formula & space group & system & functional & remark & isotropic hyperfine constant a(²⁵Mg) [MHz] & ²⁵Mg axial hyperfine parameter b (A∥ = a + 2b) [MHz] \\
\hline
alpha-quartz silicon(IV) oxide & P3$_2$21 & complex of substitutional Mg on the Si site and an interstitial Li atom (Mg$_{Si}$–Li$_{i}$), charge 0, spin 1/2, about C1 symmetry, nucleus: Mg with 4 O at 1.83 to 1.99 Å and 1 Li at 2.60 Å, part of the defect, 1.99 Å from the atom with the most spin & DD-PBE0 on HSE06 geometries & the isotropic part lacks core polarization & 2.67 & -0.28 \\
sapphire (aluminum(III) oxide) & - & complex of substitutional Cl on the O site and substitutional Mg on the Al site (ClO–MgAl), charge +1, spin 1/2, about C1 symmetry, nucleus: Mg with 4 O at 1.86 to 2.22 Å and 1 Cl at 2.32 Å, part of the defect, 2.62 Å from the atom with the most spin & DFT-HSE06 & this charge is never the stable one; the isotropic part lacks core polarization & 1.13 & -0.20 \\
MgO & Fm-3m & Co on Mg's site, charge +2, spin 1/2, about D3d symmetry, nucleus: Mg with 6 O at 2.07 to 2.13 Å, 2.99 Å from the atom with the most spin, mean of 12 alike & DFT-HSE06 & the isotropic part lacks core polarization & -0.62 & -0.24 \\
zinc-blende GaP & F-43m & Mg on Ga's site next to a vacancy of P, charge -3, spin 1/2, about Cs symmetry, nucleus: Mg with 3 P at 2.59 to 2.64 Å and 3 Ga at 2.80 to 2.95 Å, part of the defect, 2.94 Å from the atom with the most spin & DFT-HSE06 & the isotropic part lacks core polarization & 1.63 & -0.71 \\
4H-carborundum & - & complex of substitutional As on the Si site and substitutional Mg on the Si site (AsSi–MgSi), 4H polytype, charge 0, spin 1/2, on the quasi-cubic site of Si and the quasi-cubic site of Si, about C1 symmetry, nucleus: Mg with 4 C at 2.06 to 2.17 Å, part of the defect, 2.17 Å from the atom with the most spin & PBEsol on HSE06 geometries & the isotropic part lacks core polarization & 2.04 & -2.69 \\
m-zirconium(IV) oxide & - & complex of substitutional Mg on the Zr site and substitutional N on the O site (MgZr–NO), charge +2, spin 1/2, on the O site with 3 Zr at a mean 2.09 Å, about C1 symmetry, nucleus: Mg with 4 O at 1.94 to 2.03 Å and 1 N at 2.03 Å, part of the defect, 2.03 Å from the atom with the most spin & r2SCAN on HSE06 geometries & the isotropic part lacks core polarization & -11.0 & -1.48 \\
gallium mononitride (GaN) & - & complex of substitutional Mg on the Ga site and substitutional Mn on the Ga site (MgGa–MnGa), charge 0, spin 3/2, about Cs symmetry, nucleus: Mg with 4 N at 2.02 to 2.12 Å, part of the defect, 3.18 Å from the atom with the most spin & DD-PBE0 on HSE06 geometries & the isotropic part lacks core polarization & -0.75 & -0.14 \\
diamond (carbon) & - & Mg-vacancy complex (MgC–VC), charge +1, spin 3/2, about C2h symmetry, nucleus: Mg with 6 C at 2.09 to 2.10 Å, part of the defect, 2.1 Å from the atom with the most spin & PBEsol on HSE06 geometries & a state with opposed spins is lower; the ground state is unsure; not a gapped ground state in this method; the isotropic part lacks core polarization & 3.78 & 1.64 \\
wurtzite ZnO & P63mc & Ag on Zn's site next to Mg on Zn's site, charge 0, spin 1/2, about C1 symmetry, nucleus: Mg with 4 O at 1.92 to 1.96 Å, part of the defect, 3.37 Å from the atom with the most spin & r2SCAN on HSE06 geometries & the isotropic part lacks core polarization & 0.60 & -0.11 \\
cubic boron nitride (BN) & F$\bar{4}$3m & complex of substitutional Mg on the B site and an interstitial H atom (Mg$_{B}$–H$_{i}$), charge +1, spin 1/2, about Cs symmetry, nucleus: Mg with 4 N at 1.83 to 1.86 Å, part of the defect, 1.86 Å from the atom with the most spin & PBEsol on HSE06 geometries & probably depends on the cell's size; the isotropic part lacks core polarization & 3.37 & -2.00 \\
aluminium nitride (AlN) & - & complex of substitutional Ca on the Al site and substitutional Mg on the Al site (CaAl–MgAl), charge +1, spin 3/2, about Cs symmetry, nucleus: Mg with 4 N at 1.98 to 2.11 Å, part of the defect, 2.11 Å from the atom with the most spin & DFT-HSE06 & a state with opposed spins is lower; the ground state is unsure; the isotropic part lacks core polarization & 1.61 & -0.29 \\